First-principles data

ordered PtGe0.5Si0.5 in Pmc2_1, (100)-oriented surface, film thickness 9.1 Å
functional: r²SCAN
near-Fermi-level density of states (DOS, window half-width ≈ 0.2 eV): 0.347 states/eV per atom

Sc3Pt2Ag3 in P-62m, (10-10)-oriented surface, film thickness 18.8 Å
functional: r²SCAN
surface energy per unit area: 1.8 J m⁻²

Al5As2Sb3 in R3m, (11-20) surface, 4.2 Å film
functional: SOGGA
conduction band minimum below the vacuum level: 3.7 eV

CaCu11Si in P-1, neutral antisite Si on the Cu sublattice (next to 8 Cu and 2 Si), supercell of 26 atoms
functional: HISS
near-Fermi-level density of states (DOS, window half-width ≈ 0.4 eV): 0.231 states/eV per atom

HfZrAsP in P-3m1
functional: GGA-PBEsol
near-Fermi-level density of states (DOS, window half-width ≈ 0.2 eV): 0.244 states/eV per atom
G_VRH: 82.03 GPa
Hill Young's modulus EH: 206.5 GPa
c11: 210.8 GPa
c12: 98.22 GPa
c13: 106.3 GPa

Ca4InSb in P4/mmm, Cd-for-Sb substitution, substituted fraction x = 1/4
functional: r2SCAN-L
near-Fermi-level density of states (DOS, window half-width ≈ 0.4 eV): 0.565 states/eV per atom

KGaCr2O8 in C2/m, neutral K interstitial, 36-site supercell, all Δμ = 0 relative to the elemental phases
functional: HSE
remark: doubtful: it includes the strain energy of another functional's geometry
E_f: -1.7 eV

Sr3ScTi2O9 in P-3m1, F-for-O substitution (next to 2 Ti), substituted fraction x = 1/18
functional: HSE
energy of substitution: -4.2 eV

Y2Sc3 in I4/mmm
functional: GGA-PBEsol
lowest zone-center optical phonon frequency (negative if imaginary): 81.71 1/cm

Mg2CuAs2O8 in P-1
functional: optB88-vdW
net magnetic moment μ: 0.1 μ_B/atom

NbPd8 in I4/mmm, (100) surface, 16.5 Å film
functional: GGA-PBEsol
near-Fermi-level density of states (DOS, window half-width ≈ 0.2 eV): 0.948 states/eV per atom

ordered Ta1.75Nb0.25C in P3m1, B-for-C substitution (site 4 of 4), doped with 25% boron
functional: r²SCAN
lattice parameter a: 3.126 Å
c lattice constant: 19.90 Å
mean distance between the dopant and its 6 nearest neighbours: 2.232 Å
volume change per atom: 1.413 %

Ta2Nb2Ru5Co in Cm
functional: HSE
near-Fermi-level density of states (DOS, window half-width ≈ 0.4 eV): 0.304 states/eV per atom

GaAl3P2Sb2 in Cm, Te substituting for Sb (site 2 of 2), 1 in 12
functional: r²SCAN
lattice parameter a: 13.53 Å
cell length b: 4.123 Å
c lattice constant: 7.157 Å
mean distance between the dopant and its 4 nearest neighbours: 2.727 Å
volume change per atom: 0.247 %

TiNiSi-type MnNiGe, (010)-oriented surface, film thickness 5.4 Å
functional: GGA-PBEsol
net magnetic moment μ: 1.3 μ_B/atom

Ba4SbTe2Br in I4/mmm, neutral Sb vacancy, 40-atom cell
functional: r²SCAN
average nearest-neighbor outward relaxation at the defect site: 0.048 Å
largest host-atom relaxation distance: 0.080 Å